Task: estimate the r2SCAN+rVV10 result for a free-standing (112) slab of tetragonal (P42/nmc) HfO2 with 8 cation layers (indexed on a 3.6 × 3.6 × 5.2 Å cell, at -1.5% biaxial strain, bare) (remark: not checked against measurements; it may have no barrier to the lower form; only metastable).
Answer: mean d(M–O_2c) at the surface 2.04 angstrom, average Bader charge of surface O_2c -1.27 e, mean d(M–O_3c) at the surface 2.10 angstrom and average Bader charge of surface O_3c -1.30 e

Q: What does r2SCAN+rVV10 give for a Pca2_1 Hf0.5Zr0.5O2 (001) slab in vacuum (6 cation layers) (polar axis c, Hf and Zr in alternate planes, at -1.5% biaxial strain, bare, faces named by its polarization as cut) (remark: not checked against measurements; the film left that phase as it relaxed, and what it became depends on the search)?
A: The mean bond distance from O to its 2 nearest-neighbor cations at the surface the polarization points toward is 2.02 angstrom, the ⟨q_Bader⟩ of O_2c at the positive polar surface is -1.28 e, the mean bond distance from O to its 3 nearest-neighbor cations at the surface the polarization points toward is 2.05 angstrom, the ⟨q_Bader⟩ of O_3c at the positive polar surface is -1.27 e, the mean bond distance from O to its 4 nearest-neighbor cations at the surface the polarization points toward is 2.23 angstrom and the ⟨q_Bader⟩ of O_4c at the positive polar surface is -1.36 e.

Q: What does r2SCAN+rVV10 give for a Pca2_1 ZrO2 (101) slab in vacuum (8 cation layers) (polar axis c, with 3 H2O taken up on each face and 1 × (H⁺ taken off on the positive face and H⁺ added on the negative face) per 37 Å² cell) (remark: not checked against measurements)?
A: The mean bond distance from O to its 2 nearest-neighbor cations at the surface the polarization points toward is 2.01 angstrom, the ⟨q_Bader⟩ of O_2c at the positive polar surface is -1.28 e, the mean bond distance from O to its 3 nearest-neighbor cations at the surface the polarization points toward is 2.12 angstrom, the ⟨q_Bader⟩ of O_3c at the positive polar surface is -1.33 e, the average M–OH bond length for OH attached to 1 metal center at the P+ surface is 2.11 angstrom and the mean atoms-in-molecules (AIM) charge of OH linked to 1 cation on the positively poled face is -0.71 e.